Calculated properties

| compound | system | theory | remark | ⁷¹Ga QCC (C_Q) [MHz] |
|---|---|---|---|---|
| InGaZnO4 quenched into the amorphous state at 3 K ps⁻¹ | Ga atom (bonded to 4 O; 3.76 Å from the defect) at an O vacancy holding one H (charge +1; as H on metal; the missing O was bonded to 2 Ga and 1 Zn; nearest metals Ga at 1.7 Å, Zn at 1.8 Å, Ga at 2.1 Å, Zn at 3.6 Å and In at 3.6 Å) | LAK on r2SCAN geometries | such values missed their lab check; a learned potential made the glass; includes a lasting rearrangement of the glass | -24.6 |